Simulation summary

r²SCAN predicts that an O atom (bonded to 1 In, 1 Ga and 1 Zn; 2.46 Å from the defect) at interstitial H (charge +1; as a hydroxyl; nearest metals Zn at 2.4 Å, Zn at 2.4 Å, Ga at 2.7 Å, In at 2.9 Å and Zn at 3.4 Å) in InGaZnO₄ (amorphous, low density, 4.75 g/cm³) (remark: not checked against measurements; a learned potential made the glass; without the cell's charged background, about 0.2 eV higher per unit of positive charge; with the core hole its sign may differ) has an initial-state O 1s core-level binding energy shift relative to the O average in the defect-free film of 0.44 eV and a change in the atom's initial-state O 1s binding energy on introducing the defect of 0.27 eV.